First-principles data

amorphous SiO2 with 4.1 Si-CH3 groups/nm², C atom (in a molecule with no bond to the surface; bonded to 3 F and C; one of 2 alike) of intact adsorbed hexafluoroacetylacetone (enol), coverage 0.69 per nm²; HSE06 ΔSCF on r2SCAN+rVV10 geometries (remark: not checked against measurements; one small patch, and a learned potential made the glass; at best metastable, as a reacted form is lower); core-level C 1s binding-energy shift (relative to C bonded to 3 F and C in gaseous Hhfac, 1.32, 1.34, 1.35 and 1.54 Å from its heavy neighbours): -1.17 eV